Computed values

At the HSE06 (as a correction to r2SCAN forces) level, zinc-blende BN shows an a-axis lattice constant of 3.597 Å. In the lab, BN (F-43m) shows a = 3.615 Å (zinc blende, high-pressure form).
According to scalar-relativistic Hartree-Fock, the isolated neutral N–La diatomic system (state: lowest found, energy reference: free atoms) (remark: not checked against measurements) has a potential energy of interaction with the atoms 1.1 Å apart of 36.87 eV, a potential energy of interaction with the atoms 1.2 Å apart of 20.07 eV, a potential energy of interaction with the atoms 1.3 Å apart of 10.08 eV, a potential energy of interaction with the atoms 1.4 Å apart of 4.286 eV and a potential energy of interaction with the atoms 1.5 Å apart of 1.066 eV.
According to transition-state theory on r2SCAN+rVV10, the reaction C4H10O3P* + H2O → BuPO3H2 + OH* at a full inhibitor layer of butylphosphonic acid (bound by BuPO3H2 + OH* → PC4H10O3* + H2O; 4.7 per nm²) on amorphous Ta2O5 with 4.7 OH per nm² (1.27 nm² cell, gas at 10 Pa) (remark: this method missed its lab check on layers' densities and losses; one patch of a glass that a learned potential made; the reference surface relaxed to a lower form; the slab has a lower form) has an Arrhenius-form activation energy for release of the gaseous product from the surface at 250 °C of 1.86 eV, a log10 of the product desorption prefactor in s⁻¹ (250 °C) of 22.0 and a log10 of the desorption rate constant of the gaseous product in s⁻¹ at 250 °C of 4.1.
At the r2SCAN+rVV10 level, the reaction O-H* + Ru(dmpd)2 → O-Ru(dmpd)* + Hdmpd (Ru(dmpd)2 = bis(2,4-dimethylpentadienyl)ruthenium) on β-Si3N4(0001) with 6.0 OH and 6.0 NH per nm² (1.50 nm² cell) (remark: the slab has a lower form) shows a d_Ru-O (new bond, product state) of 1.95 Å.
At the transition-state theory with Eckart tunneling on ωB97M-V//ωB97X-D3(BJ) level, the gas-phase reaction MoO2Br2 + Si(OH)2(OSiH3)2 → MoO2(OSi(OH)(OSiH3)2)Br + HBr (second reactant: a molecular model of a geminal silanol; surface modeled: silica) (remark: not checked against measurements; another of the model's groups binds in the highest saddle, which may lie too low) shows a log10 of the fraction of collisions leading to reaction at 100 °C (high-pressure limit) of -12.3, a log10 of the fraction of collisions leading to reaction at 200 °C (high-pressure limit) of -11.3, a log10 of the fraction of collisions leading to reaction at 300 °C (high-pressure limit) of -10.7 and a log10 of the fraction of collisions leading to reaction at 400 °C (high-pressure limit) of -10.2.
According to r2SCAN+rVV10, Ir_5 adsorbed on F-covered α-cristobalite SiO2(101) (4.9 F/nm²) (best structure from the search, no reaction with the substrate) (remark: this method missed its lab check; an atom lies within the surface; rests on an intact structure that is metastable against reacting with the surface) has an energy per atom to break the cluster up completely into isolated adatoms on the surface of 3.04 eV and an E_detach (one atom to an isolated adatom) of 4.20 eV.
According to r2SCAN+rVV10, a free-standing (011) slab of polar orthorhombic (Pca21) HfO2 with 12 cation layers (Ps along c, 1×2 surface mesh, O²⁻ added to and removed from the positive and negative faces respectively, 1 each per 74 Å² cell) (remark: not checked against measurements) has an effective coordination number in cation layer 7, counted from the positively polarized surface of 6.8, an effective coordination number in cation layer 8, counted from the positively polarized surface of 6.8, an effective coordination number in cation layer 9, counted from the positively polarized surface of 6.8, an effective coordination number in cation layer 10, counted from the positively polarized surface of 6.6, an effective coordination number in cation layer 11, counted from the positively polarized surface of 6.4 and an effective coordination number in cation layer 12, counted from the positively polarized surface of 5.0.
According to PBE0-D3(BJ)//ωB97X-D3(BJ), the gas-phase dissociative electron attachment e⁻ + GaMe2I → GaMe2⁻ + I (remark: not checked against measurements) has a thermodynamic threshold (T = 0 K) of 2.56 eV.
At the PBEsol on HSE06 geometries level, interstitial hydrogen in hafnon (HfSiO4) (charge 0, spin 1/2, about C2 symmetry, nucleus: Hf with 8 O at 2.11 to 2.26 Å, 4.14 Å from the atom with the most spin, mean of 2 alike) (remark: this charge is never the stable one; the isotropic part lacks core polarization) shows a ¹⁷⁷Hf isotropic hyperfine parameter a_iso of 15.1 MHz and a ¹⁷⁷Hf anisotropic hyperfine parameter b (A∥ = a + 2b) of 1.21 MHz.
At the transition-state theory on r2SCAN+rVV10 level, the reaction HfCl4 → HfCl3* + Cl* at a full inhibitor layer of 2,2,6,6-tetramethyl-3,5-heptanedione (enol) (bound by Hthd → C11H19O2* + ½ H2; 1.3 per nm²), less one molecule per cell, on bare Cu(111) (1.48 nm² cell, gas at 10 Pa) (remark: not checked against measurements; the product can fall back, so it assumes a further step that takes 1 s; with estimated vibrations) shows a lg(r_net / s⁻¹) per site, competing pathways excluded, T = 150 °C of 0.0, a lg(r_net / s⁻¹) per site, competing pathways excluded, T = 250 °C of 0.2 and a lg(r_net / s⁻¹) per site, competing pathways excluded, T = 350 °C of -0.8.
At the r2SCAN+rVV10 level, cubic zinc-blende GaN with 8.33% of the cations substituted by Zn and 8.33% by Hf (zero external stress, random alloy modelled by one Ga40Zn4Hf4N48 SQS) (remark: not checked against measurements) shows a relative energy (wurtzite phase = 0) of 7.9 meV per formula unit.
At the LDA level, polar orthorhombic (Pca21) Hf0.5Zr0.5O2 with Y on 6.25% of the cation sites and compensating vacancies on 1.56% of the O sites ((001) film at -1% biaxial strain, one quasi-random Hf15Zr15Y2O63 cell, uniform polarization reversal through the tetragonal structure) (remark: not checked against measurements) shows a polarization switching barrier of 37.5 meV per formula unit, a ΔE(reversed − initial), same dopant site occupancy of 15.7 meV per formula unit and a Psp (half the switching charge along c) of 53.2 μC/cm2.